Compound; Symmetry; Theory; Calculated energy gap [eV]
2H-copper indium oxide; P6_3/mmc; GW (G0W0 from PBEsol); 1.28